| Formula | Space group | System | Functional | Remark | Result |
|---|---|---|---|---|---|
| gaseous Ta(OMe)3⁻ | - | doublet, anion of: trimethoxotantalum | ωB97X-D3(BJ) | the ion is at best metastable | shortest central atom–ligand distance d(Ta–O) 1.917 Å; longest Ta–O distance from the central atom to a ligand 1.983 Å; minimum O-Ta-O angle 102 degrees; maximum O-Ta-O angle 155 degrees |
| gaseous TaO2I⁺ | - | doublet, cation of: iododioxotantalum | ωB97X-D3(BJ) | - | shortest central atom–ligand distance d(Ta–O) 1.696 Å; longest Ta–O distance from the central atom to a ligand 1.721 Å; Ta-I internuclear distance 2.704 Å; minimum I-Ta-O angle 83 degrees; θ$_{max}$(I–Ta–O) 104 degrees; angle O-Ta-O 105 degrees |
| gaseous Ta(OH)5 | - | - | PBE0-D3(BJ) | - | shortest Ta-O bond length (center to ligand) 1.890 Å; longest Ta-O bond length, centre to ligand 1.938 Å; IAO atomic charge at the Ta center 1.93 e; q(Ta) of the central atom from Bader analysis 3.07 e |
| lithium tantalate | R3c, no. 161 | LiNbO$_{3}$-type crystal, [0001] compressive loading, cell otherwise free to relax | r²SCAN | past the first instability in r2SCAN | minimum Ta–O distance at maximum stress among atoms that are neighbors in the unstrained crystal 1.94 Å; d$_{max}$(Ta–O) at peak stress over pairs that are neighbors at zero strain 2.11 Å; minimum Li–O distance at maximum stress among atoms that are neighbors in the unstrained crystal 1.93 Å; d$_{max}$(Li–O) at peak stress over pairs that are neighbors at zero strain 1.97 Å |